DFT results

compound & space group & system & experiment & theory & remark & result \\
\hline
hexagonal YH$_{2}$Cl(11-20) surface & P6/mmm, No. 191 & 15.2 Å thick layer & - & r2SCAN meta-GGA & - & surface energy 0.57 J/m² \\
tetragonal AgAu$_{2}$Pd$_{9}$ & P4/mmm, No. 123 & neutral vacancy on the gold sublattice (V$_{\mathrm{Au}}$), 24 atoms/cell & - & r2SCAN meta-GGA & - & density of states within about 0.4 eV of the Fermi level 1.103 states/eV per atom \\
monoclinic V$_{5}$TaC$_{6}$(010) surface & C2/m, No. 12 & 8.9 Å thick layer & - & r2SCAN meta-GGA & - & density of states within about 0.2 eV of the Fermi level 0.475 states/eV per atom \\
Pb8SSe6Te & Cmmm & Sb substituting for Se (site 2 of 2), 1 in 12 & - & DD-r²SCANH & doubtful & net spin moment of the cell 0.250 μB; largest spin moment on one atom 0.086 μB \\
GeSi5C2 & P3m1 & S substituting for C (next to 4 Si), 1 in 8 & - & GFN1-xTB (tight binding) & doubtful: the cell, or its vacuum, may be too small for this result & density of states within about 0.4 eV of the Fermi level 0.092 states/eV per atom \\
orthorhombic AlTaB(001) surface & Cmcm, No. 63 & 4.6 Å thick layer & - & r2SCAN meta-GGA & - & work function 4.13 eV \\
CrEuO$_{3}$ & - & thin (001)-oriented layer, thickness of about 8 Å, with substitution of the outermost O by S & - & r2SCAN meta-GGA & - & largest spin moment on one atom 6.329 μB \\
triclinic VNb$_{3}$S$_{12}$ & P1, No. 1 & - & - & rev-vdW-DF2 & - & energy of mixing from NbS3 and VS3 in the P-1 structure 1.657 meV/atom \\
orthorhombic Sn$_{3}$Cu$_{4}$Au & Pmm2, No. 25 & substitutional zinc impurity at the gold site (Zn$_{\mathrm{Au}}$), 1 of 4 replaced & - & r2SCAN meta-GGA & - & substitution energy 0.00 eV \\
CaYO4 & Cm & (010) surface, 5.6 Å film & - & r2SCAN meta-GGA & - & work function 5.07 eV \\
rhombohedral BTO & - & substitutional rubidium impurity at the barium site (Rb$_{\mathrm{Ba}}$), 1 of 9 replaced & - & HSE06 hybrid DFT & doubtful & net spin moment of the cell 0.986 μB \\
tetragonal barium tungstate & - & substitutional calcium impurity at the barium site (Ca$_{\mathrm{Ba}}$), 1 of 4 replaced & - & r2SCAN meta-GGA & - & substitution energy 0.60 eV \\
trigonal Ti$_{2}$Hf$_{3}$Se$_{9}$Te & P3m1, No. 156 & neutral interstitial hydrogen atom (H$_{\mathrm{i}}$), 45 atoms/cell & - & r²SCAN+D3(BJ) & - & density of states within about 0.4 eV of the Fermi level 0.263 states/eV per atom \\
tetragonal NiMnP(001) surface & P4/nmm, No. 129 & 11.6 Å thick layer & - & DFT-LDA & - & theoretical band gap 0.00 eV \\
tetragonal YCa$_{3}$(101) surface & P4/nmm, No. 129 & 11.1 Å thick layer & - & r2SCAN meta-GGA & - & work function 2.75 eV \\
monoclinic germania(001) surface & P2$_{1}$/c, No. 14 & 7.0 Å thick layer & bulk GeO2 (rutile, P42/mnm): band gap = 4.68 eV & HSE06 hybrid DFT & - & theoretical smallest direct gap 4.115 eV \\
rhombohedral NaGeP & R3m, No. 160 & substitutional lithium impurity at the sodium site (Li$_{\mathrm{Na}}$), 1 of 16 replaced & - & r2SCAN meta-GGA & - & lattice constant a 3.632 Å; lattice constant c 16.96 Å; mean distance from the doped site to its 14 nearest neighbours 3.348 Å; change in volume per atom -0.559 % \\
monoclinic HgCd$_{4}$S$_{3}$Te$_{2}$(010) surface & Cm, No. 8 & 6.5 Å thick layer & - & HISS & - & electron affinity 3.66 eV \\
InAgAuY & - & thin (110)-oriented layer, thickness of about 10 Å, with substitution of the outermost Ag by Cu & - & vdW-DF-C09 & - & density of states within about 0.2 eV of the Fermi level 0.497 states/eV per atom \\
Zr2Ti4MoN7 & C2/m & (001) surface, 13.5 Å film & - & DFT (PBEsol) & - & density of states within about 0.2 eV of the Fermi level 0.522 states/eV per atom \\
orthorhombic MoNi$_{2}$Ge$_{3}$ & Pmc2$_{1}$, No. 26 & substitutional bismuth impurity at the germanium site (Bi$_{\mathrm{Ge}}$) (next to 4 Mo and 2 Ni), 1 of 12 replaced & - & DFT (PBEsol) & - & density of states within about 0.4 eV of the Fermi level 0.355 states/eV per atom \\
CaTi2O4-type magnesium aluminum oxide & - & substitutional molybdenum impurity at the aluminum site (Mo$_{\mathrm{Al}}$), 1 of 12 replaced & - & DFT (PBEsol) & doubtful & theoretical widest gap near the Fermi level 2.198 eV \\
orthorhombic BaAsF(001) surface & Cmcm, No. 63 & 10.8 Å thick layer & - & HISS+SOC & doubtful: this k-mesh is coarse for a metal & work function 2.93 eV \\
monoclinic Co$_{3}$YO$_{6}$ & C2/m, No. 12 & substitutional cadmium impurity at the cobalt site (Cd$_{\mathrm{Co}}$) (site 1 of 2), 1 of 9 replaced & - & optB88-vdW & - & net spin moment of the cell 1 μB; largest spin moment on one atom 0.114 μB \\
monoclinic KCsO(001) surface & C2/m, No. 12 & 13.5 Å thick layer & - & HSE06 hybrid DFT & - & ionization potential 2.42 eV \\
monoclinic SiO$_{2}$ (silicon dioxide) & C2, No. 5 & substitutional antimony impurity at the silicon site (Sb$_{\mathrm{Si}}$) (site 4 of 4), doped with 12.5% antimony & - & DFT-LDA & - & net spin moment of the cell 1 μB; largest spin moment on one atom 0.378 μB \\
cubic AlPtMnTi(110) surface & F-43m, No. 216 & 4.2 Å thick layer & - & r2SCAN meta-GGA & doubtful & surface energy 1.64 J/m² \\
tetragonal WMoZr$_{8}$Ge$_{6}$ & I-42m, No. 121 & - & - & BEEF-vdW & - & formation energy -0.66 eV per atom \\
tetragonal Zn$_{2}$Ba$_{2}$AsSbF$_{2}$ & P4mm, No. 99 & substitutional gold impurity at the zinc site (Au$_{\mathrm{Zn}}$), 1 of 8 replaced & - & HSE06 hybrid DFT & doubtful: it includes the strain energy of another functional's geometry & substitution energy 0.63 eV \\
KNaTaNbS6 & P1 & - & - & r2SCAN meta-GGA & - & elastic Debye temperature 234.1 K \\
cubic ZnRhScMg & F-43m, No. 216 & substitutional copper impurity at the rhodium site (Cu$_{\mathrm{Rh}}$), 1 of 8 replaced & - & DFT (PBEsol) & - & substitution energy 0.74 eV \\
monoclinic Cu$_{3}$SrGe$_{2}$(110) surface & C2/m, No. 12 & 11.6 Å thick layer & - & vdW-DF3-opt2 & doubtful: it includes the strain energy of another functional's geometry & surface energy 1.18 J/m² \\